Computed values

Compound & Symmetry & Case & Functional & Remark & Result \\
\hline
half-Heusler ThRhSb & - & (110) surface, film 11.7 angstroms in thickness & HSEsol & - & calculated energy band gap 0.5 eV \\
orthorhombic PtNiCu$_{3}$ & Imm2 & (010) surface, film 3.5 angstroms in thickness & DFT-HSE06 & - & calculated energy band gap 0.0 eV \\
rhombohedral Sr$_{2}$AsCl & R$\bar{3}$m & - & PET-OMat-S (machine-learned potential) & without LO-TO splitting & highest phonon wavenumber at q = 0 (without LO–TO splitting) 159 cm^-1 \\
La2Ga2Sn & P4/mbm & Zn substituting for Ga, 1 in 12 & DFT-PBEsol & - & DOS near E$_{F}$ (about ±0.4 eV) 0.649 states/eV per atom \\
hexagonal WMo$_{2}$Ru$_{3}$ & P$\bar{6}$m2 & (11$\bar{2}$0) surface, film 8.2 angstroms in thickness & PET-OMat-S (machine-learned potential) & - & surface energy γ 2.6 J/m^2 \\
YPd$_{2}$Au$_{8}$ & - & (100) film, thickness t ≈ 7 Å (ordered-cell indices), Li substitution at the outermost Au sites & DFT-HSE06 & doubtful & DOS near E$_{F}$ (about ±0.2 eV) 0.327 states/eV per atom \\
orthorhombic Co$_{3}$Cu$_{2}$Al$_{8}$ & Cmmm & (110) surface, film 6.5 angstroms in thickness & DFT-HSE06 & - & calculated energy band gap 0.0 eV \\
hexagonal La$_{2}$PdAs$_{2}$ & P6$_{3}$/mmc & neutral lanthanum interstitial, 30-atom supercell & DFT-r2SCAN & - & largest atomic shift in the host crystal 0.565 Å \\
ZrMoGe & Pnma & (001) surface, 8.3 Å film & DFT-PBEsol & - & work function Φ 4.2 eV \\
UAs & Fm-3m & - & HISS & - & net spin moment 1.4 μB per atom \\
rhombohedral InGaAs$_{2}$ & R$\bar{3}$m & (11$\bar{2}$0) surface, film 9.6 angstroms in thickness & SG4 & - & work function Φ 4.5 eV \\
triclinic Rh$_{2}$Pd$_{13}$ & P$\bar{1}$ & (100) surface, film 9.0 angstroms in thickness & DFT-HSE06 & - & net spin moment 0.6 μB per atom \\
orthorhombic Ga$_{2}$Al$_{2}$PAs$_{3}$ & Pmm2 & - & DFT-PBEsol & - & shear sound speed (polycrystalline) 3.196 km/s; Debye temperature from elastic wave velocities 376.5 K \\
cubic TiRuRhZn & F$\bar{4}$3m & (110) surface, film 6.4 angstroms in thickness & DFT (LDA) & - & DOS near E$_{F}$ (about ±0.2 eV) 0.652 states/eV per atom \\
rhombohedral Mg$_{2}$Zn$_{3}$Se$_{4}$Te & R3m & neutral vacant magnesium site (next to 1 Se and 3 Te), 40-atom supercell & DFT-r2SCAN & doubtful & calculated maximum gap around the Fermi energy 1.241 eV \\
V2Si2O7 & Fd-3m & - & DFT-r2SCAN & - & a 9.115 Å \\